DFT results

The H_i–Li_Ga center in gallium nitride (charge +1, spin 1, about Cs symmetry, nucleus: H with 1 N at 1.02 Å, part of the defect, 2.79 Å from the atom with the most spin) was studied in DFT-HSE06, where its principal ¹H hyperfine value (smallest in size) equals 0.49 MHz, its principal ¹H hyperfine value (middle in size) equals -2.28 MHz and its principal ¹H hyperfine value (largest in size) equals 3.86 MHz.
The H_i–V_Al center in theta-alumina (C2/m, No. 12) (charge -1, spin 1/2, on the Al site with 4 O at a mean 1.77 Å, about Cs symmetry, nucleus: H with 1 O at 0.97 Å, part of the defect, 6.23 Å from the atom with the most spin) was studied in DFT-HSE06, where its principal ¹H hyperfine value (smallest in size) equals -0.23 MHz, its principal ¹H hyperfine value (middle in size) equals -0.35 MHz and its principal ¹H hyperfine value (largest in size) equals 0.58 MHz.